When PdFe64Si63 [Pm-3m] is calculated with r2SCAN meta-GGA, the mass per unit volume is 6.94 g/cm³, the E_compound − E_competing phases is 24 meV/atom, the crystal binding energy relative to isolated atoms is 4.92 eV per atom and the DOS at E_F is 0.13 per eV per atom. When CsCuHfSe3 [Cmcm] is calculated with r2SCAN+rVV10, the mass per unit volume is 6.50 g/cm³, the E_compound − E_competing phases is -27 meV/atom and the crystal binding energy relative to isolated atoms is 4.60 eV per atom. We ran r2SCAN meta-GGA on Nb4TiC4 [Cm] and found that its mass per unit volume is 7.08 g/cm³, its crystal binding energy relative to isolated atoms is 7.50 eV per atom and its DOS at E_F is 0.317 per eV per atom. We ran r2SCAN meta-GGA on Mg3CdS4 [P-43m] and found that its mass per unit volume is 2.80 g/cm³, its E_compound − E_competing phases is 22 meV/atom and its crystal binding energy relative to isolated atoms is 3.68 eV per atom.